Simulation summary

Crystal & Symmetry & System & Theory & CBM depth below vacuum [eV] \\
\hline
beryllium cadmium selenide (BeCdSe$_{2}$) & Pmn2$_{1}$, No. 31 & (100) surface, film 5.8 angstroms in thickness & HISS & 3.3 \\
BaTiV2O8 & P-3m1 & (10-10) surface, 4.8 Å film & vdW-DF3-opt1 & 4.2 \\
tetragonal CsAuBr3 perovskite & I4/mmm & (100) surface, 3.8 Å film & DFT-PBEsol & 5.2 \\
lutetium copper oxide (LuCuO$_{2}$) & R$\bar{3}$m, No. 166 & (11$\bar{2}$0) surface, film 5.1 angstroms in thickness & DFT (r2SCAN) & 2.0 \\